Computed values

We ran r2SCAN on the (0 1 0) orthorhombic Ti2ZnGe3 surface (space group Amm2) (5.5 Å thick film) and found that its avg. NN distance r_NN is 2.586 Å and its smallest interatomic separation is 2.527 Å.

When the (101) surface of Fe5GaAl4 (space group P4/mmm) (8.4 Å film) is calculated with PBEsol, the avg. NN distance r_NN is 2.411 Å, the z_max − z_min of the slab's atomic positions is 7.723 Å and the smallest interatomic separation is 2.352 Å.

When the (010) surface of Co6GaAl5 (space group Cmmm) (12.0 Å film) is calculated with r2SCAN, the avg. NN distance r_NN is 2.415 Å, the z_max − z_min of the slab's atomic positions is 10.27 Å and the smallest interatomic separation is 2.368 Å.

We ran r2SCAN on the (1 1 0) monoclinic TiNb4 surface (space group C2/m) (13.0 Å thick film) and found that its avg. NN distance r_NN is 2.716 Å, its z_max − z_min of the slab's atomic positions is 11.76 Å and its smallest interatomic separation is 2.599 Å.

We ran r2SCAN+D3(BJ) on a sheet of AsP3 (space group Pm) (3 layers) and found that its avg. NN distance r_NN is 2.273 Å, its distance between the outermost atomic planes is 10.92 Å and its mean layer spacing is 4.792 Å.

When the (1 0 0) tetragonal GdScSi surface (space group I4/mmm) (4.2 Å thick film) is calculated with PBEsol, the avg. NN distance r_NN is 2.738 Å, the z_max − z_min of the slab's atomic positions is 2.981 Å and the smallest interatomic separation is 2.655 Å.

When a film with its surfaces parallel to the (010) planes of TiVO4 (~8 Å slab cut parallel to {100} of the tetragonal parent structure, with S occupying the outermost O sites) is calculated with PBEsol, the avg. NN distance r_NN is 1.858 Å, the distance between the outermost atomic planes is 8.212 Å and the first-neighbor distance from a substitutional site to the film's host atoms is 2.334 Å.

We ran r2SCAN on the (1 0 0) TlSe-type In0.5Ga0.5Se surface (8.1 Å thick film) and found that its avg. NN distance r_NN is 2.516 Å, its z_max − z_min of the slab's atomic positions is 6.518 Å and its smallest interatomic separation is 2.406 Å.

We ran r2SCAN on the (1 0 0) tetragonal Ir3RhIn4 surface (space group I4/mmm) (4.6 Å thick film) and found that its avg. NN distance r_NN is 2.769 Å, its z_max − z_min of the slab's atomic positions is 2.747 Å and its smallest interatomic separation is 2.753 Å.

When the (1 0 0) tetragonal Li2AcBS4 surface (space group I-42m) (6.3 Å thick film) is calculated with HSE06, the avg. NN distance r_NN is 2.162 Å, the z_max − z_min of the slab's atomic positions is 5.751 Å and the smallest interatomic separation is 1.915 Å.

We ran r2SCAN on the (0001) rhombohedral IrPt3Sb8 surface (space group R-3) (3.7 Å thick film) and found that its avg. NN distance r_NN is 2.773 Å, its z_max − z_min of the slab's atomic positions is 1.851 Å and its smallest interatomic separation is 2.752 Å.

We ran r2SCAN+D3(BJ) on a 2D form of monoclinic Ta2CrS6 (space group C2/m) (2-layer-thick film) and found that its avg. NN distance r_NN is 2.397 Å, its distance between the outermost atomic planes is 8.902 Å and its mean layer spacing is 5.986 Å.